First-principles data

Compound, Space group, Case, Functional, Remark, Workfunction [eV]
YZr5In6, Immm, "(001) surface, 13.4 Å film", GGA-PBEsol, -, 3.98
Hf2AgZn2, "P4/mbm, No. 127", "(101) facet, d_slab = 10.2 Å", r²SCAN+rVV10, -, 3.88
BaNi3, R-3m, "(11-20) surface, 12.2 Å film", r²SCAN, -, 2.92
YPdNiIn, "F-43m, No. 216", "(110) facet, d_slab = 7.0 Å", GGA-PBEsol, -, 3.73
ZrV2Ga4, "I4/mmm, No. 139", "(101) facet, d_slab = 12.0 Å", OFR2, -, 4.58
MnGaAl2, "I4/mmm, No. 139", "(100) facet, d_slab = 5.6 Å", r²SCAN, -, 4.59
Rb4Hg2O, "C2/m, No. 12", "(010) facet, d_slab = 6.3 Å", LDA, -, 2.41
ScHf4Rh5, "P4/mmm, No. 123", "(110) facet, d_slab = 4.6 Å", HSE06, -, 3.85
ScPd7Ge2, -, "(100) film, about 8 Å thick (on the ordered crystal's own axes), with Pt for the outermost Pd", HSE12s, -, 4.92
WTaAs3, "C2/m, No. 12", "(100) facet, d_slab = 16.6 Å", HSE06, -, 4.93
RhNi3Al4, P4/mmm, "(110) surface, 6.1 Å film", r²SCAN+rVV10, "doubtful: the k-mesh, or the interpolation on it, may be too coarse", 4.90
IrZn2Ge, -, "film, in (0001) orientation,, approximately 8 Å thick, indexed in the ordered unit cell, with Cd on the outermost Zn sites", TASK, -, 2.50
MoGeSi, "P4/nmm, No. 129", "(100) facet, d_slab = 6.8 Å", LDA, -, 4.94
TaW2Mo2, "R-3m, No. 166", "(10-11) facet, d_slab = 11.2 Å", HISS, -, 3.60
SrCuBi, "R3m, No. 160", "(11-20) facet, d_slab = 4.6 Å", r²SCAN, -, 2.48
RhPt3In, -, "film, in (001) orientation,, ~8 Å thick ({110} of the parent tetragonal lattice), outermost In replaced by Al", r²SCAN, -, 5.20